Within HSE06, the neutral point defect V_Ir (4-fold site) in tetragonal PdIr3Ca2Ge4 [P-4m2] (periodic cell with 30 atoms) is found to have a density of states within about 0.4 eV of the Fermi energy of 0.413 states/eV per atom.